Cl6FeK2 [I4/mmm, No. 139] | PBE | formation energy per atom: -1.28 eV/atom
NbSeCl [P-3m1] | vdW-DF-cx | formation energy per atom: -1.20 eV/atom
Gd2O10Rb2Ti3 [I4/mmm, No. 139] | PBE | formation energy per atom: -2.92 eV/atom
CeRhSi [Pnma] | r2SCAN | formation energy per atom: -1.01 eV/atom
K2SbBr6 [P21/c] | r2SCAN | formation energy per atom: -1.23 eV/atom
fresnoite-type Ba2O8Si2V | r2SCAN+U | formation energy per atom: -3.17 eV/atom
Cs3H6In [R-3m, No. 166] | r2SCAN | formation energy per atom: -0.17 eV/atom
Ba2CoPtO6 [C2/m] | r2SCAN+U | formation energy per atom: -1.88 eV/atom
CsF6I [Fm-3m, No. 225] | PBE | formation energy per atom: -1.96 eV/atom
HgB2O3 [P-1] | r2SCAN+rVV10 | formation energy per atom: -2.08 eV/atom
ordered Rb0.75K1.25O [Cm, No. 8] | r2SCAN | formation energy per atom: -1.12 eV/atom
Mn2O3 [Fdd2, No. 43] | r2SCAN+U+rVV10 | formation energy per atom: -1.96 eV/atom [experiment: Mn2O3 (bixbyite, Ia-3): formation enthalpy = -959 kJ/mol, or -1.988 eV/atom (298 K)]
Hg3Li8S7 [C2/m, No. 12] | r2SCAN | formation energy per atom: -1.07 eV/atom
As2NiTm2 [P63/mmc, No. 194] | PBE | formation energy per atom: -1.22 eV/atom
Gd2Mg3Tl3 [Fmmm] | LDA | formation energy per atom: -0.33 eV/atom
Co6Ge4LiP2 [P6/mmm, No. 191] | PBE | formation energy per atom: -0.36 eV/atom
Ba2O6SrTe [C2/m, No. 12] | r2SCAN | formation energy per atom: -2.56 eV/atom
Ru9B7P [Pm] | r2SCAN | formation energy per atom: -0.29 eV/atom
Co2GaRh4Zn [R-3m, No. 166] | r2SCAN | formation energy per atom: -0.27 eV/atom
ordered Hf0.5Zr0.5OS [R3m, No. 160] | r2SCAN+rVV10 | formation energy per atom: -2.77 eV/atom
KSrSb [P63/mmc] | r2SCAN+rVV10 | formation energy per atom: -0.99 eV/atom
Fe2K6O5 [Cm, No. 8] | r2SCAN | formation energy per atom: -1.46 eV/atom
Er2Ir2Si3Ti [Cmcm, No. 63] | r2SCAN | formation energy per atom: -0.67 eV/atom
Co4ScSi2 [P42/mnm, No. 136] | r2SCAN | formation energy per atom: -0.45 eV/atom